| crystal | symmetry | method | result |
|---|---|---|---|
| In2Al3GaAs4P2 | Cm | evGW@r²SCAN | theoretical min. direct gap 1.666 eV |
| rhombohedral TlKI₂ | R3m, rhombohedral | HSE06 hybrid DFT | theoretical min. direct gap 3.630 eV; harmonic mean of the directional hole effective masses 1.244 m₀; G_Hill 5.32 GPa; E_VRH 13.95 GPa; c11 16.88 GPa; c12 8.50 GPa |